Simulation summary

HISS predicts that B1 Cr1 Mo1 (space group P4/nbm, tetragonal) has a computed energy gap of 0.00 eV.
HSEsol gives a (100)-oriented surface of perovskite bismuth indate (space group Pna2$_{1}$, orthorhombic) (8.9 Å film) a computed energy gap of 3.47 eV.